First-principles data

compound; space group; system; functional; result
WTe2; -; sheet, +1.5% uniaxial strain along a shortest lattice vector; PET-OMAD-S (machine-learned potential); "strain energy 2.221 meV/atom; σ2D (uniaxial, tensile positive) 1.302 N/m"
GeSi2O6; No. 5; ε = +2.4% along [001], all other strain components zero; rigid-ion Morse (force field); "strain energy 1.810 meV/atom; σ (uniaxial, tension positive) 1.731 GPa"